Computed values

According to HSE06+D3, SiSe2 [Ibam] (at 6 GPa) has a longest distance from Se to its first shell of neighbours of 2.252 Å and a change in volume of -25.11 %. According to r2SCAN+D3(BJ), Nb4C2SeSTe2 [Cm, #8] (biaxial ε_∥ = +0.5%, (100) plane) has a longest distance from Se to its first shell of neighbours of 2.620 Å and a strain normal to the (100) plane of -0.260 %. At the HSE level, CdZn4Se4Te [Imm2, #44] (under 0.5 GPa pressure) shows a longest distance from Se to its first shell of neighbours of 2.635 Å and a change in volume of -0.862 %. At the HSE level, Mg2Hg4Se5S [Cm, #8] (biaxial ε_∥ = -0.75%, (100) plane) shows a longest distance from Se to its first shell of neighbours of 2.678 Å and a strain normal to the (100) plane of 0.788 %. According to r²SCAN, CdHgSeTe [Pm, #6] (uniaxial [001] strain of -0.8%) has a longest distance from Se to its first shell of neighbours of 2.725 Å and a mean transverse strain of 0.283 %. At the r2SCAN+rVV10 level, ScGeSe3 [Cmc21] shows a longest distance from Se to its first shell of neighbours of 3.039 Å. At the r2SCAN+D3(BJ) level, Y2H2SeS3 [Pm, #6] (uniaxial [010] strain of -0.75%) shows a longest distance from Se to its first shell of neighbours of 2.880 Å and a mean transverse strain of 0.192 %. According to r²SCAN, Cu2InGaSe2Te2 [C2, #5] (biaxial ε_∥ = -3%, (001) plane) has a longest distance from Se to its first shell of neighbours of 2.631 Å and a strain normal to the (001) plane of 2.474 %. At the r2SCAN+D3(BJ) level, Sn3S4Se2 [C2/m, #12] (uniaxial [010] strain of -3%) shows a longest distance from Se to its first shell of neighbours of 2.712 Å and a mean transverse strain of 0.768 %. At the HSE06+D3 level, Mo2SSe2Te [Pm, #6] (biaxial ε_∥ = +2%, (001) plane) shows a longest distance from Se to its first shell of neighbours of 2.534 Å and a strain normal to the (001) plane of -1.208 %. According to r2SCAN+rVV10, α-SnSe [Pnma, #62] (uniaxial [100] strain of -0.8%) has a longest distance from Se to its first shell of neighbours of 2.768 Å and a mean transverse strain of 0.208 %. At the r²SCAN level, Ga3Sb3Te4Se2 [P-1, #2] shows a longest distance from Se to its first shell of neighbours of 3.050 Å. According to r2SCAN+D3(BJ), InAlSe3 (indium aluminum selenide) [C2/m, #12] (under 3 GPa pressure) has a longest distance from Se to its first shell of neighbours of 2.769 Å and a change in volume of -8.065 %. According to r²SCAN, SrCu2SiS3Se [P1, #1] (biaxial ε_∥ = -0.8%, (001) plane) has a longest distance from Se to its first shell of neighbours of 2.352 Å and a strain normal to the (001) plane of 0.707 %. At the r2SCAN+D3(BJ) level, Y2In2Se5S [Cm] (-4.5% uniaxial strain along [001]) shows a longest distance from Se to its first shell of neighbours of 2.761 Å and a mean transverse strain of 1.527 %. According to rVV10, ZrTiSe4 (zirconium titanium selenide) [P2/m, #10] (uniaxial [010] strain of -3%) has a longest distance from Se to its first shell of neighbours of 2.709 Å and a mean transverse strain of 0.729 %. According to r2SCAN+D3(BJ), Ti3Se2S4 [C2/m, #12] (under 4 GPa pressure) has a longest distance from Se to its first shell of neighbours of 2.522 Å and a change in volume of -8.295 %. According to HSE, Ag2InGaSe2Te2 [C2, #5] (biaxial ε_∥ = +3%, (001) plane) has a longest distance from Se to its first shell of neighbours of 2.827 Å and a strain normal to the (001) plane of -2.310 %. According to r²SCAN, Hg2Cd2Se3Te [Pm, #6] (biaxial ε_∥ = +0.75%, (100) plane) has a longest distance from Se to its first shell of neighbours of 2.716 Å and a strain normal to the (100) plane of -0.637 %. At the HSE level, Sc2Se3 (scandium selenide) [Pnma, #62] (biaxial ε_∥ = +1.5%, (001) plane) shows a longest distance from Se to its first shell of neighbours of 3.087 Å and a strain normal to the (001) plane of -1.352 %. According to HSE, Pb5SeTe4 [C2/m, #12] (biaxial ε_∥ = +2%, (010) plane) has a longest distance from Se to its first shell of neighbours of 3.209 Å and a strain normal to the (010) plane of -1.297 %. According to HSE06+D3, SeTe2 [P1] (-1% biaxial strain in the (001) plane) has a longest distance from Se to its first shell of neighbours of 2.596 Å and a strain normal to the (001) plane of -0.146 %. According to r²SCAN, marcasite-type FeSe2 [Pnnm] (+3% biaxial strain in the (010) plane) has a longest distance from Se to its first shell of neighbours of 2.580 Å and a strain normal to the (010) plane of -0.729 %. At the HSE level, Cu2Al2SeS3 [C2, #5] (uniaxial [010] strain of +2%) shows a longest distance from Se to its first shell of neighbours of 2.462 Å and a mean transverse strain of -0.711 %. At the r²SCAN level, Sc2Se2Te [Immm, #71] (biaxial ε_∥ = +1%, (100) plane) shows a longest distance from Se to its first shell of neighbours of 2.729 Å and a strain normal to the (100) plane of -0.477 %. At the HSE level, CdZn3Se2Te2 [Pm, #6] (biaxial ε_∥ = -3.6%, (010) plane) shows a longest distance from Se to its first shell of neighbours of 2.631 Å and a strain normal to the (010) plane of 3.083 %. According to r²SCAN, Mg4ZnS2Se3 [Imm2, #44] (biaxial ε_∥ = +0.75%, (001) plane) has a longest distance from Se to its first shell of neighbours of 2.576 Å and a strain normal to the (001) plane of -1.028 %. According to GGA-PBEsol, SnGeSSe [Pmmn] has a longest distance from Se to its first shell of neighbours of 2.893 Å. At the r²SCAN level, Sc3GeSe2 [Immm] shows a longest distance from Se to its first shell of neighbours of 2.808 Å. According to r²SCAN, Mg3SSe2 [Immm, #71] (biaxial ε_∥ = -2%, (001) plane) has a longest distance from Se to its first shell of neighbours of 2.743 Å and a strain normal to the (001) plane of 1.144 %. At the GGA-PBEsol level, PdSe2 (palladium selenide) [P21/c, #14] (under 2 GPa pressure) shows a longest distance from Se to its first shell of neighbours of 2.512 Å and a change in volume of -4.536 %. According to HSE, Sr6S5Se [C2/m, #12] (biaxial ε_∥ = +0.75%, (001) plane) has a longest distance from Se to its first shell of neighbours of 3.097 Å and a strain normal to the (001) plane of -0.565 %.